Calculated properties

Crystal  Symmetry  Functional  Result
Zr3GaC  Cmcm  r2SCAN  ρ 6.63 g/cc; decomposition energy (negative if stable) -27 meV/atom; E$_{coh}$ per atom 6.29 eV per atom; density of states at the Fermi energy 0.63 per eV per atom
orthorhombic Y$_2$InSn$_3$  Cmmm  r2SCAN  ρ 6.94 g/cc; decomposition energy (negative if stable) 19 meV/atom; E$_{coh}$ per atom 4.02 eV per atom; density of states at the Fermi energy 0.42 per eV per atom
rhombohedral Ni$_2$CuSi$_4$  R$\bar{3}$m  r2SCAN  ρ 5.28 g/cc; decomposition energy (negative if stable) 30 meV/atom; E$_{coh}$ per atom 4.83 eV per atom; density of states at the Fermi energy 0.24 per eV per atom
Bi2MgSnO6  P21/c  r2SCAN  ρ 8.55 g/cc; decomposition energy (negative if stable) 41 meV/atom; E$_{coh}$ per atom 4.43 eV per atom